DFT results

crystal  space group  functional  remark  excess enthalpy over a mechanical mixture of Fm-3m PbSe and Fm-3m ZnSe [meV atom⁻¹]
ZnPb3Se4  Pm-3m  HISS  doubtful: the cell and its end members may not have kept one structure  126.5